First-principles data

Calculations on a FeMoSi2(100) slab in P21 (film thickness 13.9 Å) with GGA-PBEsol yield a surface energy of 3.0 J/m².
With PET-MAD-S 1.6 (machine-learned potential), we obtain for an AsGaInP(11-20) slab in R3m (film thickness 6.1 Å) a surface energy of 0.6 J/m².
With GGA-PBEsol, we obtain for a S4SnZr(110) slab in Imma (film thickness 7.6 Å) (remark: doubtful: it includes the strain energy of another functional's geometry) a surface energy of 0.5 J/m².
With MACE-MPA-0 (machine-learned potential), we obtain for an Au5CuSn6(100) slab in C2/m (film thickness 6.6 Å) a surface energy of 0.5 J/m².
Calculations on an AlCu(11-20) slab in R-3m (film thickness 5.6 Å) with DFT-LDA (remark: doubtful: it includes the strain energy of another functional's geometry) yield a surface energy of 1.6 J/m².
With GGA-PBEsol, we obtain for the (010) facet of costibite (CoSSb) (film thickness 9.6 Å) a surface energy of 1.5 J/m².
With PET-MAD-S 1.6 (machine-learned potential), we obtain for a hexagonal close-packed Ru(0001) slab (film thickness 10.6 Å) a surface energy of 2.7 J/m².
Calculations on the (001) surface of rock-salt MgSe in Fm-3m (13.6 Å film) with SCAN (remark: doubtful: it includes the strain energy of another functional's geometry) yield a surface energy of 0.4 J/m².
Calculations on an AsGa2In3P4(010) slab in Imm2 (film thickness 8.1 Å) with r2SCAN meta-GGA (remark: doubtful: it includes the strain energy of another functional's geometry) yield a surface energy of 0.7 J/m².
With MACE-MPA-0+D3(BJ) (machine-learned potential), we obtain for the (100) surface of GaAl4P5 in I-4m2 (5.8 Å film) a surface energy of 1.1 J/m².
With PBEsol+D3, we obtain for an ordered GaP0.4As0.6(100) slab in Imm2 (film thickness 7.9 Å) (remark: doubtful: it includes the strain energy of another functional's geometry) a surface energy of 0.9 J/m².
With GGA-PBEsol, we obtain for an ordered Mg0.8Zn0.2O(100) slab in C2/m (film thickness 4.3 Å) a surface energy of 3.0 J/m².
With GGA-PBEsol, we obtain for the (100) surface of Si3C2Ge in I-4m2 (4.9 Å film) a surface energy of 1.5 J/m².
With optB86b-vdW, we obtain for a MoNaOS(11-20) slab in R3m (film thickness 7.6 Å) (remark: doubtful: it includes the strain energy of another functional's geometry) a surface energy of 0.4 J/m².
Calculations on the (010) surface of GaAlSb2 in Pmc21 (7.5 Å film) with GGA-PBEsol yield a surface energy of 0.5 J/m².
Experiment gives TiO2 (rutile, P42/mnm) a mean surface energy of 2.2 J/m² (surface enthalpy). With PBEsol+U, we obtain for the (001) facet of O2Ti(B) in C2/m (film thickness 12.4 Å) (remark: doubtful: it includes the strain energy of another functional's geometry) a surface energy of 0.6 J/m².
With optB88-vdW, we obtain for a B2 TiZn(110) slab in Pm-3m (film thickness 6.6 Å) a surface energy of 1.9 J/m².
Calculations on the (11-20) surface of NaSnP in P63mc (9.8 Å film) with GGA-PBEsol (remark: doubtful: it includes the strain energy of another functional's geometry) yield a surface energy of 0.7 J/m².
With DFT-LDA, we obtain for a CN2Ti2V(11-20) slab in P3m1 (film thickness 4.4 Å) (remark: doubtful: it includes the strain energy of another functional's geometry) a surface energy of 3.5 J/m².
With PET-MAD-S 1.6 (machine-learned potential), we obtain for an orthorhombic N2SiZn(010) slab in Pna21 (film thickness 6.3 Å) a surface energy of 2.1 J/m².
With GGA-PBEsol, we obtain for an ordered Ga0.5In0.5N(10-10) slab in R-3m (film thickness 4.5 Å) a surface energy of 1.6 J/m².
With GGA-PBE, we obtain for an IrSi2Ti(010) slab in P21/m (film thickness 6.0 Å) (remark: doubtful: it includes the strain energy of another functional's geometry) a surface energy of 1.3 J/m².
Calculations on the (010) surface of Hg6SeTe5 in Cm (20.5 Å film) with Stillinger-Weber (force field) yield a surface energy of 0.4 J/m².
Calculations on an Al3AsBi3In(010) slab in Cm (film thickness 6.6 Å) with PET-OMAD-S (machine-learned potential) yield a surface energy of 0.4 J/m².
In the lab, O2Si (quartz, P3121) shows a mean surface energy of 0.78 J/m² (powder). With optB88-vdW, we obtain for an alpha-quartz O2Si(0001) slab in P3121 (film thickness 11.0 Å) (remark: doubtful: it includes the strain energy of another functional's geometry) a surface energy of 2.4 J/m².
Calculations on a LaSbTe(101) slab in P4/nmm (film thickness 7.9 Å) with GGA-PBEsol yield a surface energy of 0.7 J/m².
Calculations on an ordered Hg0.5Zn0.5F2(100) slab in Cmmm (film thickness 10.5 Å) with DFT-LDA yield a surface energy of 0.5 J/m².
Calculations on an AlBi3Ga2(100) slab in I-4m2 (film thickness 9.0 Å) with GGA-PBE (remark: doubtful: it includes the strain energy of another functional's geometry) yield a surface energy of 0.3 J/m².
Measurements on CTi (Fm-3m) find a mean surface energy of 1.19 J/m² (polycrystal). With GGA-PBEsol, we obtain for a rock-salt CTi(001) slab in Fm-3m (film thickness 10.7 Å) a surface energy of 1.9 J/m².
With DFT-LDA, we obtain for a ReSTe(001) slab in F-43m (film thickness 10.0 Å) (remark: doubtful: it includes the strain energy of another functional's geometry) a surface energy of 0.8 J/m².
Calculations on a B2CoFe(100) slab in Pmn21 (film thickness 7.5 Å) with GGA-PBEsol yield a surface energy of 3.4 J/m².
Calculations on a Co2MoSi2Ti(100) slab in Pmn21 (film thickness 7.2 Å) with r2SCAN meta-GGA (remark: doubtful: it includes the strain energy of another functional's geometry) yield a surface energy of 3.1 J/m².